DFT results

Formula, Symmetry, System, Functional, Remark, Result
diamond cubic Si, Fd-3m, "N on Si's site next to Sn on Si's site, net spin 1 μB at charge 0 and 0 μB at charge -1", r2SCAN, "from an extrapolated curve; such barriers missed their lab check, and real ones can be far lower", classical capture barrier from the configuration-coordinate curves (hole capture at charge -1) 0.24 eV
beta-Si3N4, -, "pair made of an interstitial oxygen atom and hafnium replacing silicon, total magnetic moment 1 μB for q = -1 and 0 μB for q = -2, metastable configuration at q = -1", HSE06, "one charge is never the lowest (negative U); from an extrapolated curve; such barriers missed their lab check, and real ones can be far lower", classical capture barrier from the configuration-coordinate curves (hole capture at charge -2) 0.34 eV
sapphire (Al2O3), -, "interstitial iron atom, total magnetic moment 2 μB for q = +4 and 1 μB for q = +3", r2SCAN, "an unsure charge correction; one charge would lose its carrier to a band; such barriers missed their lab check, and real ones can be far lower", classical capture barrier from the configuration-coordinate curves (hole capture at charge +3) 0.33 eV; Marcus capture barrier (hole capture at charge +3) 0.33 eV
3C-SiC, F-43m, "Au on Si's site, net spin 2 μB at charge +1 and 3 μB at charge 0", HSE06, "such barriers missed their lab check, and real ones can be far lower", classical capture barrier from the configuration-coordinate curves (electron capture at charge +1) 2.02 eV; Marcus capture barrier (electron capture at charge +1) 2.40 eV; Marcus capture barrier (hole capture at charge 0) 0.13 eV
HfZrO4, Pc, "Sb on Hf's site, net spin 1 μB at charge -4 and 0 μB at charge -5", HSE06, "one charge is never the lowest (negative U); the same atoms are lower as another defect; an unsure charge correction; such barriers missed their lab check, and real ones can be far lower", classical capture barrier from the configuration-coordinate curves (electron capture at charge -4) 0.04 eV; Marcus capture barrier (electron capture at charge -4) 0.04 eV
HfSiO4, I41/amd, "Zn on Hf's site, net spin 2 μB at charge +2 and 1 μB at charge +1", DD-r2SCAN, "the same atoms are lower as another defect; from an extrapolated curve; such barriers missed their lab check, and real ones can be far lower", classical capture barrier from the configuration-coordinate curves (hole capture at charge +1) 0.04 eV; Marcus capture barrier (hole capture at charge +1) 0.06 eV
α-quartz SiO2, P3221, "Al on Si's site next to Zr on Si's site, net spin 2 μB at charge +1 and 1 μB at charge 0, in a metastable form at charge +1", DD-r2SCAN, "the same atoms are lower as another defect; a real capture probably passes through an excited state; from an extrapolated curve; such barriers missed their lab check, and real ones can be far lower", classical capture barrier from the configuration-coordinate curves (hole capture at charge 0) 0.01 eV
beta-Ga2O3, C2/m, "pair made of an interstitial hydrogen atom and carbon replacing oxygen, O site in a shell of 3 Ga, mean radius 1.91 Å, charge states +3 and +2 with net moments of 0 μB and 1 μB respectively, the +3 state being metastable", HSE06, "it has rearranged away from the named sites; one charge is never the lowest (negative U); from an extrapolated curve; such barriers missed their lab check, and real ones can be far lower", classical capture barrier from the configuration-coordinate curves (electron capture at charge +3) 0.10 eV
bixbyite In2O3, Ia-3, "pair made of an indium vacancy and molybdenum replacing indium, 6-fold O-coordinated In site (mean distance 2.18 Å) and 6-fold O-coordinated In site (mean distance 2.19 Å), total magnetic moment 1 μB for q = +1 and 0 μB for q = 0", r2SCAN, "one charge is never the lowest (negative U); such barriers missed their lab check, and real ones can be far lower", classical capture barrier from the configuration-coordinate curves (electron capture at charge +1) 0.04 eV; Marcus capture barrier (electron capture at charge +1) 0.14 eV
monoclinic HfO2, P21/c, "Si on Hf's site next to W on Hf's site, net spin 0 μB at charge +2 and 1 μB at charge +1", DD-r2SCAN, "from an extrapolated curve; such barriers missed their lab check, and real ones can be far lower", classical capture barrier from the configuration-coordinate curves (electron capture at charge +2) 1.21 eV
monoclinic ZrO2, P2_1/c, "nitrogen replacing oxygen, at the O site with 3 Zr neighbors (average distance 2.09 Å), spin moment 0 μB in the +5 charge state and 1 μB in the +4 charge state", r2SCAN, "it has rearranged away from the named sites; a lower electronic state was found; from an extrapolated curve; such barriers missed their lab check, and real ones can be far lower", classical capture barrier from the configuration-coordinate curves (electron capture at charge +5) 2.04 eV
wurtzite ZnO, P63mc, "As on O's site, net spin 0 μB at charge +3 and 1 μB at charge +2", HISS, "it has rearranged away from the named sites; the same atoms are lower as another defect; a lower electronic state was found; one charge is never the lowest (negative U); one vibration describes it poorly; from an extrapolated curve; such barriers missed their lab check, and real ones can be far lower", classical capture barrier from the configuration-coordinate curves (electron capture at charge +3) 0.09 eV; Marcus capture barrier (electron capture at charge +3) 0.02 eV; Marcus capture barrier (hole capture at charge +2) 0.01 eV
cubic BN, -, "nitrogen vacancy, total magnetic moment 0 μB for q = +1 and 1 μB for q = 0", r2SCAN, "the carrier changes its orbital on the way; from an extrapolated curve; such barriers missed their lab check, and real ones can be far lower", classical capture barrier from the configuration-coordinate curves (electron capture at charge +1) 0.03 eV; classical capture barrier from the configuration-coordinate curves (hole capture at charge 0) 1.79 eV
GaN, -, "pair made of an interstitial hydrogen atom and sulfur replacing nitrogen, total magnetic moment 0 μB for q = +2 and 1 μB for q = +1", r2SCAN, "one charge is never the lowest (negative U); the pair isn't bound at some charges; from an extrapolated curve; such barriers missed their lab check, and real ones can be far lower", classical capture barrier from the configuration-coordinate curves (electron capture at charge +2) 0.17 eV; Marcus capture barrier (electron capture at charge +2) 0.18 eV; Marcus capture barrier (hole capture at charge +1) 0.69 eV
zinc-blende GaAs, F-43m, "Ta on Ga's site, net spin 0 μB at charge +2 and 1 μB at charge +1", HSE06, "such barriers missed their lab check, and real ones can be far lower", classical capture barrier from the configuration-coordinate curves (hole capture at charge +1) 0.00 eV; Marcus capture barrier (hole capture at charge +1) 0.00 eV
rhombohedral perovskite LaAlO3, -, "strontium replacing lanthanum, total magnetic moment 2 μB for q = +1 and 1 μB for q = 0", DD-r2SCAN, "from an extrapolated curve; such barriers missed their lab check, and real ones can be far lower", classical capture barrier from the configuration-coordinate curves (hole capture at charge 0) 0.04 eV; Marcus capture barrier (hole capture at charge 0) 0.06 eV
AlN, -, "molybdenum replacing aluminum, total magnetic moment 4 μB for q = -1 and 5 μB for q = -2", HISS, "such barriers missed their lab check, and real ones can be far lower", classical capture barrier from the configuration-coordinate curves (electron capture at charge -1) 0.00 eV; Marcus capture barrier (electron capture at charge -1) 0.00 eV
InGaZnO4, P2/m, "pair made of a zinc vacancy and nitrogen replacing oxygen, cation-ordered structure, O site coordinated by 2 Ga + 2 Zn, average distance 1.99 Å, total magnetic moment 1 μB for q = +2 and 2 μB for q = +1, metastable configuration for q = +2", HSE06, "the same atoms are lower as another defect; the carrier changes its orbital on the way; from an extrapolated curve; such barriers missed their lab check, and real ones can be far lower", classical capture barrier from the configuration-coordinate curves (hole capture at charge +1) 0.02 eV
zinc-blende CdTe, F-43m, "vacancy of Cd, net spin 0 μB at charge 0 and 1 μB at charge -1", HSE06, "one charge is never the lowest (negative U); one vibration describes it poorly; such barriers missed their lab check, and real ones can be far lower", classical capture barrier from the configuration-coordinate curves (electron capture at charge 0) 0.13 eV
wurtzite BeO, -, "lithium replacing beryllium, total magnetic moment 2 μB for q = +1 and 1 μB for q = 0", HSE06, "from an extrapolated curve; such barriers missed their lab check, and real ones can be far lower", classical capture barrier from the configuration-coordinate curves (hole capture at charge 0) 0.20 eV; Marcus capture barrier (hole capture at charge 0) 0.20 eV
GaP, -, "arsenic replacing gallium, total magnetic moment 0 μB for q = +2 and 1 μB for q = +1", HISS, "the same atoms are lower as another defect; from an extrapolated curve; such barriers missed their lab check, and real ones can be far lower", classical capture barrier from the configuration-coordinate curves (electron capture at charge +2) 1.80 eV
Ge, -, "pair made of a lattice vacancy and silicon at a substitutional site, total magnetic moment 0 μB for q = 0 and 1 μB for q = -1, metastable configuration at q = -1", HSE06, "the spin is unsure; the pair isn't bound at some charges; depends on the cell's size; from an extrapolated curve; such barriers missed their lab check, and real ones can be far lower", classical capture barrier from the configuration-coordinate curves (hole capture at charge -1) 0.22 eV
C-type Y2O3, -, "vanadium replacing yttrium, at the Y site with 6 O neighbors (average distance 2.28 Å), spin moment 2 μB in the 0 charge state and 3 μB in the -1 charge state", HISS, "the host also self-traps holes; such barriers missed their lab check, and real ones can be far lower", classical capture barrier from the configuration-coordinate curves (hole capture at charge -1) 1.77 eV; Marcus capture barrier (hole capture at charge -1) 1.74 eV